DFT results

Formula  Symmetry  Case  Method  Remark  Result  experiment
(100)-oriented BaGaPd₂ surface  Pmmn  film thickness 8.7 Å  DFT (PBEsol)  -  surface energy σ 1.0 J/m²  -
Ta  Im-3m  Y substituting for Ta, 1 in 32  SOGGA  -  D(E) averaged from about 0.4 eV below to about 0.4 eV above EF 1.280 states/eV per atom  -
(100)-oriented Al₂AuZr₂ surface  P4/mbm  film thickness 9.8 Å  HISS+SOC  -  calculated bandgap 0.0 eV  -
(100)-oriented AsGa₃NP surface  Imm2  film thickness 7.4 Å  r2SCAN meta-GGA  -  surface energy σ 0.7 J/m²  -
S₄Se₂Sn₂Zr  C2/m  ultrathin sheet, thickness 1 layer  rVV10  -  energy of cleavage 0.4 J/m²  -
RbCrSe2  P-3m1  I substituting for Se, 1 in 18  M05  -  net magnetic moment of the simulation cell (spin only) 28 μ_B; maximum spin magnetic moment on a single atom 3.552 μ_B  -
(100)-oriented AuNbRu surface  Cmcm  film thickness 6.1 Å  DFT (PBEsol)  -  vacuum work function 4.3 eV  -
Al₅Co₄Ir  Cmmm  neutral Al vacancy defect (VAl) (next to 6 Al and 8 Co), supercell size: 40 atoms  r2SCAN meta-GGA  -  D(E) averaged from about 0.4 eV below to about 0.4 eV above EF 0.296 states/eV per atom  -
C₅MoTa₂Zr₂  Cm  -  DFT-LDA  -  D(E) averaged from about 0.4 eV below to about 0.4 eV above EF 0.314 states/eV per atom  -
Ga₅InSSe₅  Cm  -  HISS  -  electron effective mass m* 0.17 m_e  -
Mn₄NbTi₃  Pmmm  Ta on the Ti site (TaTi) (14-fold site), 1-in-12 replacement  r2SCAN+SOC  -  D(E) averaged from about 0.4 eV below to about 0.4 eV above EF 0.971 states/eV per atom  -
I₆SnTh  P3̄1c  Zr on the Th site (ZrTh), 1-in-4 replacement  HSE06 hybrid DFT  -  calculated largest gap near EF 1.889 eV; calculated highest occupied to lowest unoccupied eigenvalue gap 1.889 eV  -
AlCTi₂ MAX phase  P6₃/mmc  Ca on the Ti site (CaTi), 1-in-16 replacement  r2SCAN meta-GGA  -  length of lattice vector a 3.082 Å; c-axis lattice parameter 13.89 Å; doped-site bond distance d_avg, averaged over the 3 nearest neighbours 2.393 Å; atomic volume change ΔΩ/Ω0 3.064 %  -
ZrPd3Ge3Si  Pm  neutral Zr vacancy, 32-atom cell  optB88-vdW  -  D(E) averaged from about 0.4 eV below to about 0.4 eV above EF 0.482 states/eV per atom  -
Hf4GaC3  P63/mmc  Si substituting for C (site 2 of 2), 1 in 18  SOGGA  doubtful: it includes the strain energy of another functional's geometry  substitution energy E_sub 2.9 eV  -
Sb₃Se₄  R3̄m  P on the Se site (PSe) (3-fold site), 1-in-16 replacement  BEEF-vdW  -  D(E) averaged from about 0.4 eV below to about 0.4 eV above EF 0.337 states/eV per atom  -
Rh4Co5  I4/mmm  Fe substituting for Co (next to 8 Co and 4 Rh), 1 in 15  r2SCAN+rVV10  -  D(E) averaged from about 0.4 eV below to about 0.4 eV above EF 0.916 states/eV per atom; near-EF spin polarization -43.67 %; net magnetic moment of the simulation cell (spin only) 42.48 μ_B; maximum spin magnetic moment on a single atom 3.170 μ_B  -
ordered Sn₀.₅Si₁.₅GeC  P3m1  -  MACE-MPA-0 (machine-learned potential)  -  isotropic shear modulus μ (Hill approximation) 39.83 GPa; VRH-averaged elastic modulus E 104.8 GPa; C11 135.1 GPa; C12 67.23 GPa; C13 65.08 GPa; C33 202.6 GPa  -
ordered In₀.₅Ga₀.₅Se₀.₇₅Te₀.₂₅  -  neutral Se vacancy defect (VSe) (site 3 of 3) in a sheet, 32-atom cell, chemical potentials of the pure elements  WC  doubtful: it includes the strain energy of another functional's geometry  E_f 2.1 eV  -
ordered Si₀.₇₅Ge₀.₂₅SSe  P1  -  DFT-LDA  doubtful: it includes the strain energy of another functional's geometry  mixing energy relative to SiSSe and GeSSe in the P21/c structure -0.253 meV atom⁻¹  -
MgNi₄Sc  F4̄3m  neutral Sc on the Ni site (ScNi), supercell size: 24 atoms  HSE06 hybrid DFT  -  D(E) averaged from about 0.4 eV below to about 0.4 eV above EF 0.404 states/eV per atom  -
Al₅NbNi₂  C2/m  Co on the Ni site (CoNi), 1-in-8 replacement  HSE06 hybrid DFT  -  substitution energy E_sub 0.6 eV  -
(010)-oriented LaNiS₃Sc surface  P2₁/m  film thickness 9.3 Å  PET-OMat-S (machine-learned potential)  -  surface energy σ 0.9 J/m²  -
ordered In₀.₂₅Ga₀.₇₅P₀.₂₅As₀.₇₅  R3m  -  r2SCAN meta-GGA  -  length of lattice vector a 4.044 Å; c-axis lattice parameter 39.83 Å  -
MgO₄Se  I4̄  -  HSE06 hybrid DFT  doubtful: it includes the strain energy of another functional's geometry  formation enthalpy -1.4 eV atom⁻¹  MgO4Se (phase not stated): formation enthalpy = -968.51 kJ/mol (298 K)
YAuO2  P63/mmc  -  MACE-MPA-0+D3(BJ) (machine-learned potential)  -  formation enthalpy -2.4 eV atom⁻¹  -
BaO₆PbSnTi  Pmmm  -  r2SCAN+rVV10  -  hole effective mass mh* harmonically averaged over directions 0.642 m_e  -
RhAl3  P42/mnm  -  r2SCAN meta-GGA  -  D(E) averaged from about 0.4 eV below to about 0.4 eV above EF 0.202 states/eV per atom  -
As₄Ca₃Zn₂  C2/m  -  HSE06 hybrid DFT  -  D(E) averaged from about 0.2 eV below to about 0.2 eV above EF 0.058 states/eV per atom  -
Al₂CaZn₄  I4/mmm  -  DFT (PBEsol)  -  D(E) averaged from about 0.4 eV below to about 0.4 eV above EF 0.392 states/eV per atom  -
Cu₃S₄Ti  P4̄3m  Se on the S site (SeS), 1-in-16 replacement  DFT (PBEsol)  -  substitution energy E_sub 0.3 eV  -
AlCoNb  Pnma  -  MACE-MPA-0 (machine-learned potential)  -  bulk modulus B 177 GPa  -